{"compound": "cubic PdPtBe4", "space_group": "F-43m", "method": "DFT-r2SCAN", "net magnetization [μB per atom]": 0.0}
{"compound": "tetragonal ScZr4N5", "space_group": "I4/m", "method": "DFT-r2SCAN", "G [GPa]": 167, "Young's modulus [GPa]": 411}